| Crystal | Symmetry | Case | measured | Method | Remark | γ_surf [J m-2] |
|---|---|---|---|---|---|---|
| hcp yttrium(10-10) | - | 9.3 Å thick | - | rVV10 | doubtful: it includes the strain energy of another functional's geometry | 1.1 |
| GaIn2As3(100) | Imm2 | 6.3 Å thick | - | PET-MAD-S 1.6+D3(BJ) (machine-learned potential) | - | 0.8 |
| Sn2SSe(100) | Pmn2_1 | 8.2 Å thick | - | PET-MAD-S 1.6 (machine-learned potential) | - | 0.4 |
| Ti | P6/mmm | (0001) surface, 3.7 Å film | Ti (P63/mmc): mean surface energy 1.7 J/m² | MEAM (force field) | - | 1.9 |
| Ga3PAs2(11-20) | P3m1 | 3.9 Å thick | - | GGA-PBEsol | - | 0.6 |
| Al2NiTa(100) | I-4m2 | 9.4 Å thick | - | GGA-PBE | doubtful: it includes the strain energy of another functional's geometry | 1.9 |
| CoWP | Pnma | (100) surface, 5.8 Å film | - | PET-OMAD-S (machine-learned potential) | - | 3.0 |
| hexagonal ferrous telluride(11-20) | - | 4.0 Å thick | - | GGA-PBEsol | - | 0.7 |
| vacancy-ordered double perovskite cesium hexachlorotellurate(IV) | - | (111) surface plane, 18.7 Å thick | - | PET-MAD-S 1.6 (machine-learned potential) | - | 0.1 |
| ZnCdSeTe(11-20) | P3m1 | 6.4 Å thick | - | GGA-PBEsol | - | 0.2 |
| CdZr3(111) | Pm-3m | 10.1 Å thick | - | LDA (VWN) | doubtful: it includes the strain energy of another functional's geometry | 1.8 |
| zincblende gallium mononitride(110) | - | 9.5 Å thick | - | GGA-PBEsol | - | 1.9 |
| MgZnO2 | R3m | (11-20) surface, 6.5 Å film | - | GGA-PBE | - | 1.1 |
| Cu2NbTi(110) | P4mm | 6.6 Å thick | - | r2SCAN meta-GGA | - | 2.1 |
| strontium zirconium trioxide (SrZrO3) | Pnma | (001) surface plane, 5.8 Å thick | - | GGA-PBE | - | 1.0 |
| NiCoGeSi(100) | P2_1 | 9.0 Å thick | - | GGA-PBEsol | - | 1.1 |
| GaAuHf(11-20) | P-6m2 | 8.9 Å thick | - | GGA-PBE | - | 1.5 |
| GaIn2PAs2(010) | Imm2 | 4.2 Å thick | - | PBE+D3 | doubtful: it includes the strain energy of another functional's geometry | 0.6 |
| HgPd2Pt(010) | C2/m | 8.7 Å thick | - | GGA-PBE | - | 1.2 |
| Ti2Hf3N5(100) | C2/m | 4.5 Å thick | - | PET-MAD-S 1.6 (machine-learned potential) | - | 2.7 |
| Ni6Co(100) | C2/m | 9.9 Å thick | - | vdW-DF | doubtful: it includes the strain energy of another functional's geometry | 2.3 |
| Cs2FI | R-3m | (11-20) surface, 9.6 Å film | - | GGA-PBEsol | doubtful: it includes the strain energy of another functional's geometry | 0.1 |
| Sb3N5(001) | Cmcm | 10.4 Å thick | - | SevenNet-l3i5 (machine-learned potential) | - | 1.3 |
| γ′-AlCu3(100) | - | 4.2 Å thick | - | r2SCAN meta-GGA | - | 1.5 |
| rocksalt hafnium(III) nitride(001) | - | 18.0 Å thick | - | r2SCAN meta-GGA | doubtful: it includes the strain energy of another functional's geometry | 1.7 |
| NbTi2Zr2N5(100) | C2/m | 18.2 Å thick | - | GGA-PBE | - | 2.5 |
| Al5Cu3Rh2(010) | Cm | 4.1 Å thick | - | r2SCAN meta-GGA | doubtful: it includes the strain energy of another functional's geometry | 1.6 |
| InScN2(110) | P4/mmm | 9.1 Å thick | - | PET-OMAD-S (machine-learned potential) | - | 1.0 |
| Al3ZnC3(11-20) | R3m | 6.8 Å thick | - | GGA-PBEsol | - | 1.9 |
| GaAlO3 | R-3 | (0001) surface, 13.4 Å film | - | PBE+D4 | doubtful: it includes the strain energy of another functional's geometry | 1.4 |
| NiPdGe2(100) | Pmn2_1 | 3.6 Å thick | - | GGA-PBE | - | 1.0 |
| SnSi3C4(11-20) | P3m1 | 4.8 Å thick | - | MACE-MPA-0 (machine-learned potential) | - | 1.9 |